Computed values

With HSE06-D3(BJ)//r2SCAN+rVV10 with a ωB97M-V cluster correction, we obtain for the etch step (*N)SiF3 + CHF3(g) → *N(CHF2) + SiF4(g) (CHF3 breaking the last Si-N back bond; once the site has reacted with 2 HF) on β-Si₃N₄(0001) with a mixed termination of 6.0 NH₂ nm⁻² and 6.0 NH nm⁻² (1.50 nm² cell) (remark: not checked against measurements; a better way to the gas may need less) a desorption energy of the gas-phase product of 0.38 eV.
Calculations on the reaction O-Co(C5H5)* + H2 → O-CoH* + CpH (co-reactant's ligand exchange; following O-H* + CoCp2 → O-Co(C5H5)* + CpH; the grafted Co is bonded to one O and one OH of the surface) on α-cristobalite SiO₂(101) surface with a single-silanol density of 4.9 nm⁻² (1.63 nm² cell) with rev-vdW-DF2//r2SCAN+rVV10 (remark: not checked against measurements; the reference surface isn't in its lowest form) yield a product desorption energy of 1.64 eV.
Calculations on the etch step (*Si)2SiCl2 → the surface without it + SiCl2(g) (SiCl2 leaving; once the site has reacted with 1 Cl2) on Si(111) capped by a monolayer of Cl, one on each topmost Si (1.15 nm² cell) with HSE06-D3(BJ)//r2SCAN+rVV10 (remark: r2SCAN+rVV10 missed its lab check on desorption; an adsorbed atom starts beneath the surface; includes the strain of a crowded layer; other bonds change too) yield an E_des of the gaseous product of 0.20 eV.
With HSE06-D3(BJ)//r2SCAN+rVV10, we obtain for the etch step *OH + *OH → *O + H2O(g) (H2O forming from OH and a neighbouring OH; once the site has reacted with 2 HCl) on bare monoclinic ZrO2(001) (1.07 nm² cell) (remark: not checked against measurements; the product is barely a minimum; the surface is metastable, as it has a lower form) a desorption energy of the gas-phase product of 0.48 eV.